DFT results

gaseous RuCl3(NH2), name: amidotrichlororuthenium by ωB97M-V//ωB97X-D3(BJ) => Ru 4d share of the orbital emptied by vertical ionization 58 %, Cl 3p share of the orbital emptied by vertical ionization 38 %, root-mean-square radius of the orbital emptied by vertical ionization 1.7 Å
chlorinated α-Al2O3(0001) (terminal Cl: 5.1 nm⁻², bridging OH: 5.1 nm⁻²), etch step *AlCl + *O + HF(g) + HF(g) → *AlCl-F + *O-H + HF(g) (HF splitting its H-F bond over AlCl and O, with a second HF as the proton's relay), 1.37 nm² cell by r2SCAN+rVV10 => zero-point correction to the co-adsorption energy of both molecules before reaction 0.13 eV, zero-point correction to the reaction energy (from the separated reactants to the separated products) 0.12 eV
reaction [WO(C2O4)(OH)2(H2O)](aq) ⇌ [WO2(C2O4)(OH)(H2O)]⁻(aq) + H⁺(aq), ligand, in any protonation state: oxalate by ωB97M-V/SMD//B3LYP-D4 with 12 explicit outer waters plus a DLPNO-CCSD(T) correction found without them (remark: the same calculation in ωB97M-V/SMD missed its lab check; the method's mean absolute error on like measurements is 1.9 log units; a species often fell apart among outer waters; a structure keeps a stray imaginary mode) => pKa at 25 °C -4.1
LuIrGe in Pnma, r2SCAN structure, axes b < a < c by r2SCAN+SOC + Boltzmann transport with a constant mean free path (remark: not checked against measurements) => transverse orbital magnetoresistance Δρ/ρ (averaged over three axes, with field times mean free path at 100 T nm) 1.1 %, transverse orbital magnetoresistance Δρ/ρ (averaged over three axes, with field times mean free path at 1000 T nm) 37 %, longitudinal orbital magnetoresistance Δρ/ρ (averaged over three axes, with field times mean free path at 100 T nm) 0.34 %, longitudinal orbital magnetoresistance Δρ/ρ (averaged over three axes, with field times mean free path at 1000 T nm) 9.1 %
pristine ruthenium (0001) substrate, O atom (in C5O5W; bonded to C, and to Ru of the surface; O-C 1.21 Å, O-surface Ru 2.28 Å) of reacted W(CO)6 (split into C5O5W (on Ru) and CO (on Ru)), coverage 0.99 per nm² by RPBE ΔSCF on r2SCAN+rVV10 geometries (remark: its lab check passed, but had no case like this; other products may be lower) => core-level O 1s binding energy (from the Fermi level, calibrated to one measured line) 531.29 eV
anatase titania, missing oxygen atom neighboring an aluminum substitutional on titanium, charge +2, spin 1/2, about C1 symmetry, nucleus: O with 3 Ti at 1.90 to 2.03 Å, 2.7 Å from the atom with the most spin by PBEsol on HSE06 geometries (remark: the defect's images may have set the spin's place) => isotropic ¹⁷O hyperfine coupling a -7.24 MHz, axial ¹⁷O hyperfine coupling b (A∥ = a + 2b) -11.6 MHz, net spin on the atom (in its Voronoi cell) 0.075 electrons
0°-aligned WS2/WS2 bilayer (bottom layer AbA, top layer BcB), under a vertical pressure of 0.5 GPa, sites lettered from the bottom, anions in capitals by HSE06 on r2SCAN+rVV10 geometries (remark: not checked against measurements) => calculated band gap 1.9 eV
InGaZnO4 (R3m) doped with silicon to 7.7×10²⁰ atoms/cm³ (6.25% of the gallium sites), crystal with Ga and Zn in separate layers, periodic array of neutral dopants, at the undoped r2SCAN lattice, no spin-orbit coupling by LAK on r2SCAN geometries (remark: not checked against measurements) => number of free electrons per dopant 1
CH3C(CH2)NCHCNC* → CH3C(CH2)NCHC* + CN* reaction on nickel-terminated δ-Ni2Si(100) (axes b < a < c) by harmonic transition-state theory on rev-vdW-DF2 (remark: this method missed its lab check on barriers; the surface itself rearranges) => log10 of the backward rate constant in s⁻¹ (300 °C, per site at unit coverages) 1.9
180° ferroelectric domain wall parallel to (110) in the polar orthorhombic (Pca2_1) phase of Hf0.5Zr0.5O2, with the tetragonal pattern kept and the polar layers in register, cations ordered in planes that alternate along c by r2SCAN+rVV10 => mean bond length of Zr (inside a domain) 2.159 Å, mean bond length of Hf (inside a domain) 2.144 Å, mean bond length of Zr (at the wall) 2.164 Å, mean bond length of Hf (at the wall) 2.210 Å, mean bond length of Hf (at the moving wall's transition state) 2.195 Å, mean bond length of Zr (at the moving wall's transition state) 2.191 Å
gaseous HfCp2F⁻, singlet, anion of: bis(cyclopentadienyl)fluorohafnium by ωB97M-V//ωB97X-D3(BJ) => electronic energy of the triplet relative to the singlet 0.44 eV
SiO2 on Si(001) (model 3), Si atom (bonded to 4 O at 1.53 to 1.69 Å; 1.5 Å from the defect's centre; 4.0 Å into the amorphous SiO2 from the interface) at an O dangling bond (backed by one Si) (charge -1; 5.5 Å into the amorphous SiO2 from the interface) in a stack by PBEsol ΔSCF on HSE06 geometries (remark: atoms' shifts narrowly missed their lab check; one small model of the interface; the frozen core made Si's shifts 12% too large in test molecules; includes this model's interface dipole) => core-level Si 2p binding-energy shift (relative to the mean line inside the Si without the defect) 0.89 eV, initial-state part of the Si 2p shift (relative to the mean line inside the Si without the defect) -1.43 eV, final-state (screening) part of the Si 2p shift (relative to the mean line inside the Si without the defect) 2.32 eV
Cu substituting for one Rh atom at a depth of 4.3 Å in Al/Rh-terminated RhAl(110) by RPBE on rescaled rev-vdW-DF2 geometries (remark: the same calculation in rev-vdW-DF2 missed its lab check on pure metals) => substitution energy (Cu taken from solid Cu, Rh returned to solid Rh) 1.95 eV
dissociative electron attachment to gas-phase ReO3Br yielding Br⁻ and ReO3 by PBE0-D3(BJ)//ωB97X-D3(BJ) (remark: not checked against measurements) => thermochemical threshold energy at 0 K 0.39 eV
isolated neutral Ni–As atom pair, lowest electronic state found, spin-unrestricted by scalar-relativistic r2SCAN => net number of unpaired spins (1.2 Å apart) 3, net number of unpaired spins (1.3 Å apart) 3, net number of unpaired spins (1.4 Å apart) 1, net number of unpaired spins (1.5 Å apart) 1, net number of unpaired spins (1.6 Å apart) 1, net number of unpaired spins (1.8 Å apart) 1
gas-phase reaction LaCp2(SiMe3) → LaCp2 + SiMe3 by CCSD(T)//PBE0-D3(BJ) (remark: not checked against measurements; a large T1 diagnostic) => bond dissociation enthalpy at 298 K 240.7 kJ/mol
gas-phase reaction MoHCl3(thf)2 → MoCl2(thf)2 + HCl, thf: tetrahydrofuran by ωB97M-V//PBE0-D3(BJ) (remark: not checked against measurements) => reaction enthalpy at 298 K 92.9 kJ/mol, Gibbs energy of reaction at 298 K and 1 bar 44 kJ/mol, Gibbs energy of reaction at 500 K and 1 bar 11 kJ/mol, Gibbs energy of reaction at 700 K and 1 bar -21 kJ/mol
germanium substituting for indium together with added hydrogen near the amorphous HfO2/amorphous In3GaZn2O8 interface, 3.3 Å into the amorphous In3GaZn2O8 from interface 1 by TASK (remark: one site in one model; the glass itself may hold the carrier; its depth differs with its charge; the same calculation in HSE06 missed its lab check) => transition level above valence band of amorphous In3GaZn2O8 (+2/0) 1.56 eV
methyl-terminated amorphous SiO2 with residual OH (2.8 Si-CH3 and 1.4 OH per nm²), a model of SiOCH, reaction PhCOOH → C7H5O2* + H* (by O-H scission, opening one of the surface's Si-O bonds; PhCOOH = benzoic acid), 1.45 nm² cell, gas at 10 Pa by transition-state theory on ωB97M-V//r2SCAN+rVV10 (remark: r2SCAN+rVV10 missed its lab check on sticking probabilities; one patch of a glass that a learned potential made; the product can fall back, so it assumes a further step that takes 1 s; the slab may have a lower form; with estimated vibrations) => log10 of the net rate per site in s⁻¹, ignoring competing reactions (150 °C) -14.8, log10 of the net rate per site in s⁻¹, ignoring competing reactions (250 °C) -14.8, log10 of the net rate per site in s⁻¹, ignoring competing reactions (350 °C) -14.7, log10 of the net rate per site in s⁻¹, ignoring competing reactions (450 °C) -14.7
amorphous indium gallium zinc oxide with an atomic ratio of In:Ga:Zn = 2:2:1, In atom (bonded to 6 O; 3.49 Å from the defect) at interstitial H (charge +1; as a hydroxyl; nearest metals Zn at 2.4 Å, In at 2.6 Å, In at 2.7 Å, Zn at 2.8 Å and Ga at 2.9 Å) by LAK on r2SCAN geometries (remark: such values missed their lab check, which had only other elements; a learned potential made the glass) => quadrupole coupling C_Q of ¹¹⁵In -164 MHz
L10 VRh, r2SCAN structure by HSE06 hybrid DFT (remark: the lattice has imaginary phonons at 295 K in one or more functionals) => ballistic conductance per area (across the (001) plane) 1.18 ×10¹⁵ S/m², ballistic conductance per area (across the (100) plane) 1.32 ×10¹⁵ S/m², ballistic conductance per area (across the (110) plane) 1.47 ×10¹⁵ S/m², ballistic conductance per area (across the (101) plane) 1.40 ×10¹⁵ S/m², ballistic conductance per area (across the (111) plane) 1.49 ×10¹⁵ S/m²
amorphous indium gallium zinc oxide with an atomic ratio of In:Ga:Zn = 1:1:4, O atom (bonded to 2 In, 1 Ga and 1 Zn at 1.89 to 2.28 Å), defect-free, quenched sample 3 by r2SCAN with semicore states (remark: such values missed their lab check; a learned potential made the glass; the sign means little, as η is near 1) => quadrupole coupling C_Q of ¹⁷O -2.18 MHz
amorphous indium gallium zinc oxide with an atomic ratio of In:Ga:Zn = 2:1:2, In atom (neighbours O at 2.12, 2.16, 2.18, 2.19, 2.19 and 2.51 Å; nearest metal Zn at 2.99 Å; 3.95 Å from the defect) at an O vacancy holding one H (charge 0; as H on metal; the missing O was bonded to 2 In and 1 Ga; nearest metals Ga at 1.6 Å, In at 1.8 Å, In at 3.2 Å, Ga at 3.2 Å and Zn at 3.5 Å) by LAK on r2SCAN geometries (remark: a learned potential made the glass; this form is never the stable one in HSE06) => net s spin on the atom (in its PAW sphere) -0.002 electrons, net p spin on the atom (in its PAW sphere) -0.002 electrons, net d spin on the atom (in its PAW sphere) 0.000 electrons
β-Si3N4(0001) with 6.0 OH and 6.0 NH per nm², ordered monolayer of the silanetriol C18H40O3Si (O-H* + R-Si(OH)3 → O-Si(OH)2R* + H2O, R = octadecyl), 4 molecules per nm², 2 per cell by rev-vdW-DF2 (remark: not checked against measurements; the silanes aren't cross-linked) => reaction energy per molecule (from the uncoated surface and the gas, negative if favourable) -1.78 eV, reaction energy per area (from the uncoated surface and the gas, negative if favourable) -7.1 eV/nm²